First-principles data

r2SCAN+rVV10 predicts that Rb2YBiTe4 (P2/m) has an electric field gradient Vzz at Y of 0.88 ×10²¹ V/m², an asymmetry parameter of the electric field gradient at Y of 0.72, an electric field gradient Vzz at Bi of 5.56 ×10²¹ V/m², an asymmetry parameter of the electric field gradient at Bi of 0.49, a Bi NQCC (absolute value) of 56.7 MHz and a Bi NQR frequency ν_NQR (highest line) of 9.27 MHz.
r²SCAN predicts that tetragonal Co₅Zn₂GaB₂ (P4/mbm, #127) has an electric field gradient Vzz at Zn of -1.00 ×10²¹ V/m², an asymmetry parameter of the electric field gradient at Zn of 0.95, a Zn NQCC (absolute value) of 2.96 MHz, a Zn NQR frequency ν_NQR (highest line) of 0.790 MHz, an electric field gradient Vzz at Ga of 2.26 ×10²¹ V/m² and an asymmetry parameter of the electric field gradient at Ga of 0.00.
r²SCAN gives monoclinic TiTa₂Nb₃ (C2/m, #12) an electric field gradient Vzz at Ti of 0.62 ×10²¹ V/m², an asymmetry parameter of the electric field gradient at Ti of 0.32, a Ti NQCC (absolute value) of 3.72 MHz and a Ti NQR frequency ν_NQR (highest line) of 0.789 MHz.
r2SCAN+rVV10 gives TlCuSbSe3 (P21/m) an electric field gradient Vzz at Sb of 0.76 ×10²¹ V/m², an asymmetry parameter of the electric field gradient at Sb of 0.53, a Sb NQCC (absolute value) of 9.98 MHz and a Sb NQR frequency ν_NQR (highest line) of 2.85 MHz.
r2SCAN+rVV10 gives Ac4CoBr5 (Immm) an electric field gradient Vzz at Co of 3.85 ×10²¹ V/m², an asymmetry parameter of the electric field gradient at Co of 0.33, a Co NQCC (absolute value) of 39.1 MHz and a Co NQR frequency ν_NQR (highest line) of 8.29 MHz.
r2SCAN+rVV10 gives C8H6Br2N2S (Pca21) an electric field gradient Vzz at S of 13.9 ×10²¹ V/m², an asymmetry parameter of the electric field gradient at S of 0.09, a S NQCC (absolute value) of 23.3 MHz and a S NQR frequency ν_NQR (highest line) of 11.7 MHz.
r2SCAN+rVV10 gives Sr(OH)2·H2O (Pmc21) an electric field gradient Vzz at Sr of 4.43 ×10²¹ V/m², an asymmetry parameter of the electric field gradient at Sr of 0.71, a Sr NQCC (absolute value) of 32.7 MHz and a Sr NQR frequency ν_NQR (highest line) of 5.21 MHz.
r²SCAN predicts that triclinic BaGaB₄O₈(OH)·H₂O (P1̄, #2) has an electric field gradient Vzz at Ba of 6.19 ×10²¹ V/m², an asymmetry parameter of the electric field gradient at Ba of 0.52, a Ba NQCC (absolute value) of 35.3 MHz, a Ba NQR frequency ν_NQR (highest line) of 18.5 MHz, an electric field gradient Vzz at Ga of -2.21 ×10²¹ V/m² and an asymmetry parameter of the electric field gradient at Ga of 0.41.
r²SCAN predicts that rhombohedral Na₂Ag₃Cd (R3̄m, #166) has an electric field gradient Vzz at Na of -0.03 ×10²¹ V/m², an electric field gradient Vzz at Ag of -9.56 ×10²¹ V/m², an asymmetry parameter of the electric field gradient at Ag of 0.09, an electric field gradient Vzz at Cd of -13.1 ×10²¹ V/m² and an asymmetry parameter of the electric field gradient at Cd of 0.01.
r2SCAN+rVV10 gives C20H24N2O6S2 (P-1) an electric field gradient Vzz at N of -8.22 ×10²¹ V/m², an asymmetry parameter of the electric field gradient at N of 0.46, a N NQCC (absolute value) of 4.06 MHz, a N NQR frequency ν_NQR (highest line) of 3.51 MHz, an electric field gradient Vzz at S of 5.96 ×10²¹ V/m² and an asymmetry parameter of the electric field gradient at S of 0.33.
r²SCAN predicts that orthorhombic BaYCuS₃ (Cmcm, #63) has an electric field gradient Vzz at Cu of -1.42 ×10²¹ V/m², an asymmetry parameter of the electric field gradient at Cu of 0.53, a Cu NQCC (absolute value) of 7.55 MHz and a Cu NQR frequency ν_NQR (highest line) of 3.95 MHz.
r²SCAN gives triclinic Cu₅Au₄Ga (P1̄, #2) an electric field gradient Vzz at Ga of 3.69 ×10²¹ V/m², an asymmetry parameter of the electric field gradient at Ga of 0.59, a Ga NQCC (absolute value) of 15.3 MHz and a Ga NQR frequency ν_NQR (highest line) of 8.07 MHz.
r²SCAN gives hexagonal Sc₃FeAl₃Si₂ (P6̄2m, #189) an electric field gradient Vzz at Al of -2.21 ×10²¹ V/m², an asymmetry parameter of the electric field gradient at Al of 0.48, an Al NQCC (absolute value) of 7.82 MHz, an Al NQR frequency ν_NQR (highest line) of 2.25 MHz, an electric field gradient Vzz at Si of -1.89 ×10²¹ V/m² and an asymmetry parameter of the electric field gradient at Si of 0.00.
r2SCAN+U predicts that tetragonal Mn₂AsO₆ (P4₂/mnm, #136) has an electric field gradient Vzz at Mn of 2.47 ×10²¹ V/m², an asymmetry parameter of the electric field gradient at Mn of 0.71, a Mn NQCC (absolute value) of 19.7 MHz, a Mn NQR frequency ν_NQR (highest line) of 5.47 MHz, an electric field gradient Vzz at As of 5.17 ×10²¹ V/m² and an asymmetry parameter of the electric field gradient at As of 0.57.
r²SCAN gives orthorhombic Bi₂Ga₂Al₂O₉ (Pbam, #55) an electric field gradient Vzz at Bi of -57.6 ×10²¹ V/m², an asymmetry parameter of the electric field gradient at Bi of 0.13, a Bi NQCC (absolute value) of 588 MHz, a Bi NQR frequency ν_NQR (highest line) of 97.8 MHz, an electric field gradient Vzz at Ga of 3.02 ×10²¹ V/m² and an asymmetry parameter of the electric field gradient at Ga of 0.99.
r²SCAN gives tetragonal Y₂Pd₉Pt (P4/mmm, #123) an electric field gradient Vzz at Y of 0.00 ×10²¹ V/m².
r²SCAN gives Sc4C2SbS (P-6m2) an electric field gradient Vzz at S of 2.07 ×10²¹ V/m², an asymmetry parameter of the electric field gradient at S of 0.00, a S NQCC (absolute value) of 3.48 MHz and a S NQR frequency ν_NQR (highest line) of 1.74 MHz.
r2SCAN+rVV10 gives tetragonal Cs₄InSbCl₁₂ (P4/mmm, #123) an electric field gradient Vzz at Cs of -2.67 ×10²¹ V/m², an asymmetry parameter of the electric field gradient at Cs of 0.41, a Cs NQCC (absolute value) of 0.221 MHz, a Cs NQR frequency ν_NQR (highest line) of 0.047 MHz, an electric field gradient Vzz at In of 1.24 ×10²¹ V/m² and an asymmetry parameter of the electric field gradient at In of 0.00.
r²SCAN gives hexagonal Hf₅CuPb₃ (P6₃/mcm, #193) an electric field gradient Vzz at Cu of 1.59 ×10²¹ V/m², an asymmetry parameter of the electric field gradient at Cu of 0.00, a Cu NQCC (absolute value) of 8.47 MHz, a Cu NQR frequency ν_NQR (highest line) of 4.23 MHz, an electric field gradient Vzz at Pb of 16.1 ×10²¹ V/m² and an asymmetry parameter of the electric field gradient at Pb of 0.82.
r2SCAN+rVV10 predicts that triclinic MnC₁₀O₂N₈H₈ (P1̄, #2) has an electric field gradient Vzz at Mn of 3.00 ×10²¹ V/m², an asymmetry parameter of the electric field gradient at Mn of 0.21, a Mn NQCC (absolute value) of 23.9 MHz, a Mn NQR frequency ν_NQR (highest line) of 7.11 MHz, an electric field gradient Vzz at O of 25.3 ×10²¹ V/m² and an asymmetry parameter of the electric field gradient at O of 0.60.
r2SCAN+rVV10 predicts that tetragonal Cs₂NbI₄F₂ (I4/mmm, #139) has an electric field gradient Vzz at Cs of -1.58 ×10²¹ V/m², an asymmetry parameter of the electric field gradient at Cs of 0.00, a Cs NQCC (absolute value) of 0.131 MHz, a Cs NQR frequency ν_NQR (highest line) of 0.028 MHz, an electric field gradient Vzz at Nb of -12.3 ×10²¹ V/m² and an asymmetry parameter of the electric field gradient at Nb of 0.00.
r²SCAN predicts that Au4SnSb (P1) has an electric field gradient Vzz at Sn of -6.72 ×10²¹ V/m², an asymmetry parameter of the electric field gradient at Sn of 0.94, an electric field gradient Vzz at Sb of -8.33 ×10²¹ V/m², an asymmetry parameter of the electric field gradient at Sb of 0.10, a Sb NQCC (absolute value) of 109 MHz and a Sb NQR frequency ν_NQR (highest line) of 32.7 MHz.
r2SCAN+U+rVV10 predicts that tetragonal RbMnBr₂F (P4/mmm, #123) has an electric field gradient Vzz at F of 9.46 ×10²¹ V/m² and an asymmetry parameter of the electric field gradient at F of 0.00.
r²SCAN gives Fe2Pd9Zn (P4/mmm) an electric field gradient Vzz at Zn of 0.39 ×10²¹ V/m², an asymmetry parameter of the electric field gradient at Zn of 0.00, a Zn NQCC (absolute value) of 1.14 MHz and a Zn NQR frequency ν_NQR (highest line) of 0.343 MHz.
r²SCAN gives tetragonal Y₅ZnS₄ (I4/m, #87) an electric field gradient Vzz at Zn of -0.92 ×10²¹ V/m², an asymmetry parameter of the electric field gradient at Zn of 0.00, a Zn NQCC (absolute value) of 2.73 MHz, a Zn NQR frequency ν_NQR (highest line) of 0.818 MHz, an electric field gradient Vzz at S of -0.95 ×10²¹ V/m² and an asymmetry parameter of the electric field gradient at S of 0.77.
r2SCAN+rVV10 gives triclinic BaAu₂SnSe₃S (P1, #1) an electric field gradient Vzz at Ba of -5.52 ×10²¹ V/m², an asymmetry parameter of the electric field gradient at Ba of 0.80, a Ba NQCC (absolute value) of 31.5 MHz, a Ba NQR frequency ν_NQR (highest line) of 17.4 MHz, an electric field gradient Vzz at Sn of 1.78 ×10²¹ V/m² and an asymmetry parameter of the electric field gradient at Sn of 0.78.
r²SCAN gives orthorhombic Mg₂Ag₈Al (Immm, #71) an electric field gradient Vzz at Mg of -1.17 ×10²¹ V/m², an asymmetry parameter of the electric field gradient at Mg of 0.01, a Mg NQCC (absolute value) of 5.65 MHz, a Mg NQR frequency ν_NQR (highest line) of 1.70 MHz, an electric field gradient Vzz at Al of 2.32 ×10²¹ V/m² and an asymmetry parameter of the electric field gradient at Al of 0.39.
r²SCAN predicts that tetragonal TaVGe (P4/nmm, #129) has an electric field gradient Vzz at Ta of -16.4 ×10²¹ V/m², an asymmetry parameter of the electric field gradient at Ta of 0.00, a Ta NQCC (absolute value) of 1258 MHz, a Ta NQR frequency ν_NQR (highest line) of 270 MHz, an electric field gradient Vzz at V of 1.87 ×10²¹ V/m² and an asymmetry parameter of the electric field gradient at V of 0.00.
r2SCAN+rVV10 gives tetragonal La₈GaBi₅ (I4̄, #82) an electric field gradient Vzz at Ga of 1.69 ×10²¹ V/m², an asymmetry parameter of the electric field gradient at Ga of 0.00, a Ga NQCC (absolute value) of 6.98 MHz and a Ga NQR frequency ν_NQR (highest line) of 3.49 MHz.
r2SCAN+U gives triclinic Cu₂TiV₃(PO₄)₆ (P1, #1) an electric field gradient Vzz at Ti of -1.39 ×10²¹ V/m², an asymmetry parameter of the electric field gradient at Ti of 0.73, a Ti NQCC (absolute value) of 8.31 MHz and a Ti NQR frequency ν_NQR (highest line) of 1.68 MHz.
r2SCAN+rVV10 gives rhombohedral Rb₃Y₃ThTe₈ (R3̄m, #166) an electric field gradient Vzz at Th of 3.57 ×10²¹ V/m², an asymmetry parameter of the electric field gradient at Th of 0.00, a Th NQCC (absolute value) of 268 MHz and a Th NQR frequency ν_NQR (highest line) of 80.4 MHz.
r²SCAN gives rhombohedral K₂TlGaF₆ (R3̄, #148) an electric field gradient Vzz at K of 1.24 ×10²¹ V/m², an asymmetry parameter of the electric field gradient at K of 0.00, a K NQCC (absolute value) of 1.81 MHz, a K NQR frequency ν_NQR (highest line) of 0.904 MHz, an electric field gradient Vzz at Tl of 6.11 ×10²¹ V/m² and an asymmetry parameter of the electric field gradient at Tl of 0.00.